Computed values

Task: estimate the optPBE-vdW result for a neutral Xe interstitial in EuNiGe3 in I4mm (25-atom cell).
Answer: density of states within about 0.4 eV of the Fermi level 0.924 states/eV per atom, spin polarisation near the Fermi level 61.48 %, net spin moment of the cell 33.52 μB and largest spin moment on one atom 6.501 μB